La2Bi [No. 139] / DFT (PBEsol) / density of states within about 0.2 eV of the Fermi level 1.387 states/eV per atom